Computed values

Calculations on orthorhombic GeSr2Zn3 in Pmm2 (wavelength: 1000, thickness: 10) with r²SCAN yield a contrast of the reflectance between polarisations at 1000 nm of 39 points.